Simulation summary

| crystal | space group | system | functional | remark | defect formation energy [eV] |
|---|---|---|---|---|---|
| monoclinic Sn5Ge8Si | Cm, no. 8 | neutral vacant germanium site (site 6 of 8), pure-element reservoirs, 42-atom supercell | HSE06 hybrid DFT | doubtful: it includes the strain energy of another functional's geometry | 1.87 |
| In3Ga5Se5S3 | P3m1 | neutral Se vacancy (site 1 of 5), 64-atom cell, from the pure elements | PET-OMat-S+D3(BJ) (machine-learned potential) | - | 2.84 |
| monoclinic NbScSr2O6 | C2/m, no. 12 | neutral native oxygen interstitial, pure-element reservoirs, 30-atom supercell | HSE06 hybrid DFT | doubtful: it includes the strain energy of another functional's geometry | 1.21 |
| monoclinic AlCsTe3 | P21/c, no. 14 | neutral interstitial argon, pure-element reservoirs, 40-atom supercell | AM05 | doubtful: it includes the strain energy of another functional's geometry | 0.75 |
| Sr3RhN3 | P63/m | neutral Sr interstitial, 28-atom cell, from the pure elements | r²SCAN+SOC | - | 1.65 |
| In6AlP6As | R3m | neutral In vacancy (site 4 of 6), 42-atom cell, from the pure elements | r²SCAN+D3(BJ) | doubtful: it includes the strain energy of another functional's geometry | 4.68 |
| HgB2SnO6 | R-3 | neutral O vacancy, 40-atom cell, from the pure elements | HSE06 hybrid DFT | doubtful: it includes the strain energy of another functional's geometry | 5.01 |
| Ga6P4AsSb | Pm | neutral Sb-on-Ga antisite (site 4 of 6), 24-atom cell, from the pure elements | r2SCAN meta-GGA | - | 2.75 |
| Hg2Zn2Se3Te | R3m | neutral Zn vacancy (site 1 of 2), 32-atom cell, from the pure elements | DFT (PBEsol) | doubtful | 2.10 |
| orthorhombic InSc4Y2N7 | Imm2, no. 44 | neutral indium-on-yttrium antisite (site 2 of 2), pure-element reservoirs, 28-atom supercell | HSE06 hybrid DFT | doubtful: it includes the strain energy of another functional's geometry | 4.05 |
| MgCu2O4 | Imma | neutral O vacancy (next to 3 Cu and 1 Mg), 28-atom cell, from the pure elements | HSE06 hybrid DFT | doubtful: it includes the strain energy of another functional's geometry | -1.39 |
| IrPd7 | Fm-3m | neutral Ir-on-Pd antisite (next to 12 Pd), 32-atom cell, Ir-rich | DFT (PBEsol) | - | 0.61 |
| monoclinic SnZn2Si2O8 | C2/m, no. 12 | neutral interstitial hydrogen, pure-element reservoirs, 26-atom supercell | PET-OMat-S (machine-learned potential) | - | 0.25 |
| hexagonal ScMg15 | P-6m2, no. 187 | neutral interstitial hydrogen, supercell size: 48 atoms, chemical potential limit: Sc-rich | DFT (PBEsol) | - | -0.33 |
| CaAgAl6 | P4/mmm | neutral Al vacancy (4-fold site), 32-atom cell, from the pure elements | HSE06 hybrid DFT | doubtful: it includes the strain energy of another functional's geometry | 1.09 |
| In2AlBSb4 | P1 | neutral In-on-Al antisite, 32-atom cell, from the pure elements | HSE06 hybrid DFT | doubtful: it includes the strain energy of another functional's geometry | -0.01 |
| AgCu2 | C2/m | neutral Cu-on-Ag antisite (12-fold site), 36-atom cell, Ag-rich | DFT (PBEsol) | doubtful: it relaxed to a cell whose proportions differ from the given one's by over 8% | 0.26 |
| Ru2CoNi3Al6 | P4mm | neutral Ni vacancy (next to 8 Al, 1 Co and 5 Ni), 48-atom cell, from the pure elements | DFT (PBEsol) | - | 1.48 |
| InPO4 | I41/amd | neutral O vacancy, 36-atom cell, from the pure elements | r²SCAN+D3(BJ)-ATM | doubtful: it includes the strain energy of another functional's geometry | 4.82 |
| cubic TcLiF6 | Fm-3m, no. 225 | neutral technetium-on-lithium antisite, pure-element reservoirs, 32-atom supercell | r²SCAN+D3(BJ)-ATM | - | 3.78 |
| triclinic Mo3Ta3Hf2C8 | P1, no. 1 | neutral molybdenum-on-tantalum antisite (site 2 of 3), pure-element reservoirs, 32-atom supercell | DFT (PBEsol) | doubtful: the cell isn't fully relaxed | 1.51 |
| orthorhombic TaTe5 | Cmcm, no. 63 | neutral vacant tellurium site (6-fold site), supercell size: 36 atoms, chemical potential limit: Ta-rich | HSE06+D3(BJ) | doubtful: it includes the strain energy of another functional's geometry | 0.66 |
| rhombohedral Ag5Pt3 | R-3m, no. 166 | neutral interstitial hydrogen, supercell size: 32 atoms, chemical potential limit: Pt-rich | vdW-DF2 | doubtful: it includes the strain energy of another functional's geometry | 0.82 |
| trigonal Rh2SrO6 | P-31m, no. 162 | neutral vacant oxygen site, pure-element reservoirs, 27-atom supercell | r²SCAN+D3(BJ)-ATM | - | 1.95 |